Computed values

| Crystal | Symmetry | Method | Result |
|---|---|---|---|
| ScRuIrSi$_{2}$ (scandium ruthenium iridium silicide) | I$\bar{4}$m2, #119 | r2SCAN meta-GGA | formation enthalpy -0.99 eV per atom |
| Rb2NiAuO4 | Cm | r²SCAN+U | formation enthalpy -1.09 eV per atom |
| SmMn$_{6}$Ge$_{6}$ (samarium manganese germanide) | P6/mmm, #191 | r2SCAN meta-GGA | distance between nearest germanium atoms 2.51 Å; minimum manganese–germanium bond distance d$_{min}$ 2.52 Å; minimum samarium–germanium bond distance d$_{min}$ 2.83 Å |
| La-Ni-Ir-Zn compound La$_{2}$NiIrZn$_{4}$ | Amm2, #38 | r2SCAN meta-GGA | average atomic basin volume of lanthanum from Bader analysis 22.1 Å3; average atomic basin volume of nickel from Bader analysis 16.2 Å3; average atomic basin volume of iridium from Bader analysis 23.6 Å3; average atomic basin volume of zinc from Bader analysis 17.3 Å3 |
| La4SnS3 | I4/mmm | r²SCAN+rVV10 | unscreened Drude plasma energy 3.57 eV; minimum unscreened plasma energy over polarizations 3.33 eV; first (lowest) plasmon energy 12.02 eV; solar absorptivity of the opaque material 59 %; visible transmittance T$_{vis}$ at a film thickness of 10 nm 51 %; bandwidth of hyperbolic dispersion 0.00 eV |
| Mg-Pd-Sn compound MgPd$_{3}$Sn$_{3}$ | R$\bar{3}$, #148 | r2SCAN meta-GGA | interband ε$_{2}$ at 3 eV 10; interband ε$_{2}$ at 5 eV 7.9 |
| CrPaOsO$_{6}$ (chromium protactinium osmium oxide) | P$\bar{3}$1c, #163 | r²SCAN+U | Cr 3d PDOS per atom integrated over occupied states 4.1; centre of gravity of the occupied Cr 3d states with respect to the top of the valence band -3.64 eV; Pa 6d PDOS per atom integrated over occupied states 1.5; centre of gravity of the occupied Pa 6d states with respect to the top of the valence band -5.76 eV; Pa 5f PDOS per atom integrated over occupied states 1.6; centre of gravity of the occupied Pa 5f states with respect to the top of the valence band -3.75 eV |
| CaCo$_{4}$As$_{12}$ (calcium cobalt arsenide) | Im$\bar{3}$, #204 | r2SCAN meta-GGA | d ln M/d ln V 1.40; bulk modulus of elasticity 116 GPa |